{"formula": "NiAl", "sg": "No. 221", "case": "N occupying an off-center position inside the Ni vacancy, CsCl type structure, 108-site supercell", "xc": "r²SCAN", "remark": "not checked against measurements", "site preference energy (by which it's more stable than N off-centre on a vacant Al site, with the chemical potentials of the host's elements equally far below the pure elements') [eV]": 2.28, "site preference energy (by which it's more stable than interstitial N, with the chemical potentials of the host's elements equally far below the pure elements') [eV]": 0.62}
{"formula": "Rh", "sg": "Fm-3m", "case": "interstitial C, 108-site supercell", "xc": "r²SCAN", "remark": "not checked against measurements", "stabilization energy relative to C sitting off-center in the Rh vacancy (positive if more stable, any replaced atom going to the bulk) [eV]": 1.31}
{"formula": "Ir", "sg": "No. 225", "case": "H_i defect, 108-site supercell", "xc": "r²SCAN", "remark": "not checked against measurements", "stabilization energy relative to H sitting off-center in the Ir vacancy (positive if more stable, any replaced atom going to the bulk) [eV]": 0.67}
{"formula": "Al", "sg": "No. 225", "case": "H_i defect, 108-site supercell", "xc": "r²SCAN", "remark": "not checked against measurements", "stabilization energy relative to H sitting off-center in the Al vacancy (positive if more stable, any replaced atom going to the bulk) [eV]": 0.38}